First-principles data

La2Pt2Ga3Ge3 [C2] was studied in DFT-r2SCAN, where its DOS near E_F (about ±0.4 eV) equals 0.280 states/eV per atom and its ΔH_mix relative to LaPtGa3 (I4mm) and LaPtGe3 (I4mm) equals -24.47 meV per atom.